| compound | system | functional | remark | energy of the transition state less that on the clean surface, both relative to the gas [eV] |
|---|---|---|---|---|
| RhH(CO)₄* → Rh(CO)₄* + H* on Rh(111) precovered with 7.9 CO/nm² | slab cell with a surface area of 1.01 nm² | rev-vdW-DF2 | this method missed its lab check on clean surfaces' barriers; the clean surface was searched harder than the layer; only an estimate, as no saddle converged; the clean surface's value is doubtful | 1.28 |
| H₂O₂* → OOH* + H* on Ir(111) precovered with 2.9 CH₂CHCH₂/nm² | slab cell with a surface area of 1.03 nm² | rev-vdW-DF2 | this method missed its lab check on clean surfaces' barriers; it binds differently on the clean surface | -0.04 |
| reaction H₂O* → OH* + H* on Ru(0001) precovered with 0.6 p-cymene per nm² | 1.59 nm² cell, cymene: p-cymene | RPBE//rev-vdW-DF2 | the clean surface's cell may differ in width | -0.07 |
| MoCl₅* + B* → MoCl₄* + BCl* on Mo(321) predosed to 16.2 B per nm² | slab cell with a surface area of 1.11 nm² | r2SCAN+rVV10//rev-vdW-DF2 | the same calculation in rev-vdW-DF2 missed its lab check on clean surfaces' barriers; the search may have missed a lower arrangement of the layer; the clean surface was searched harder than the layer | 3.06 |